Simulation summary

## Sr4IrPd (#15), 193Ir Mössbauer spectrum
DFT (r2SCAN) results
quadrupole splitting (Ir): -3.06 mm/s
field gradient Vzz (Ir): -19.5 ×10²¹ V/m²
field gradient's asymmetry (Ir): 0.34

## Cs3Ce3MnS8 (#166)
hybrid DFT (HSE06) results
calculated band gap: 1.14 eV

## Mn4AuZnN2 (#38)
DFT (r2SCAN) results
field gradient's asymmetry (N): 0.02

## ternary skutterudite Ge3Ir2S3, Ge vacancy, 18f site at (0.02, 0.18, 0.34)
hybrid DFT (HSE06) results
transition level above valence band (0/-1): 0.24 eV
transition level below conduction band (0/-1): 1.35 eV
transition level above valence band (-1/-2): 0.59 eV
transition level below conduction band (-1/-2): 1.00 eV
transition level above valence band (-2/-3): 1.38 eV
transition level below conduction band (-2/-3): 0.21 eV